Computed values

PET-OMat-S (machine-learned potential) predicts that CsRhTe2 (R-3m) has a bulk modulus K of 41 GPa. r²SCAN predicts that tetragonal SnAg2MgSe4 (P-42m, no. 111) (ε_[001] = -3%, uniaxial) has a V/N of 27 A^3/atom. HSE06 predicts that orthorhombic C2Si3 (Imm2, no. 44) has a calculated electronic band gap of 0.0 eV. SevenNet-l3i5 (machine-learned potential) gives tetragonal AlAgAu2 (P4/mmm, no. 123) (remark: doubtful: it relaxed to a cell whose proportions differ from the given one's by over 8%) a lowest optical phonon frequency at Γ (imaginary shown as negative) of 47.03 cm⁻¹.